CuCd2AlS4 (space group I-4) was studied in DFT-HSE06, where its density equals 4.221 g/cm³, its mean distance to the nearest neighbour equals 2.345 Å, its lattice constant a equals 5.614 Å, its lattice constant c equals 11.07 Å and its mean distance from Cd to its 4 nearest neighbours equals 2.548 Å.
SnPtTeS3 (space group P1) was studied in rev-vdW-DF2, where its density equals 6.461 g/cm³, its mean distance to the nearest neighbour equals 2.483 Å, its mean distance from Te to its 3 nearest neighbours equals 2.728 Å and its mean distance from S to its 3 nearest neighbours equals 2.540 Å.
Ru12Al2Ga (space group I4/m) was studied in DFT-r2SCAN, where its density equals 10.80 g/cm³, its mean distance to the nearest neighbour equals 2.646 Å, its lattice constant a equals 6.022 Å, its lattice constant c equals 11.33 Å, its mean distance from Ga to its 12 nearest neighbours equals 2.702 Å and its mean distance from Al to its 12 nearest neighbours equals 2.691 Å.
Ta3Cu2 (space group Fmmm) was studied in DFT-r2SCAN, where its density equals 14.25 g/cm³, its mean distance to the nearest neighbour equals 2.679 Å and its mean distance from Cu to its 14 nearest neighbours equals 2.866 Å.
Within DFT-r2SCAN, ilmenite FeTiO3 (space group R-3) is found to have a density of 4.893 g/cm³, a mean distance to the nearest neighbour of 1.935 Å, a lattice constant a of 5.088 Å, a lattice constant c of 13.78 Å and a mean distance from Fe to its 6 nearest neighbours of 2.094 Å. Experiment gives it a density of 4.75 g/cm³ (298 K) and a = 5.09, c = 14.06 Å (E2_2).
Ag3PtAu4Al8 (space group P1) was studied in DFT-r2SCAN, where its density equals 9.367 g/cm³, its mean distance to the nearest neighbour equals 2.590 Å, its lattice constant a equals 6.366 Å, its lattice constant b equals 6.508 Å, its lattice constant c equals 6.518 Å and its mean distance from Ag to its 11 nearest neighbours equals 2.872 Å.
Sr4IrPt3Si4 (space group I-42m) was studied in DFT-r2SCAN, where its density equals 6.940 g/cm³, its mean distance to the nearest neighbour equals 2.685 Å, its lattice constant a equals 5.772 Å, its lattice constant c equals 17.81 Å, its mean distance from Ir to its 4 nearest neighbours equals 2.416 Å and its mean distance from Pt to its 4 nearest neighbours equals 2.454 Å.
Within DFT-HSE06, Pt8SeS7 (space group P1) is found to have a density of 11.16 g/cm³, a mean distance to the nearest neighbour of 2.322 Å, a lattice constant a of 6.446 Å, a lattice constant b of 6.483 Å, a lattice constant c of 6.636 Å and a mean distance from S to its 4 nearest neighbours of 2.336 Å.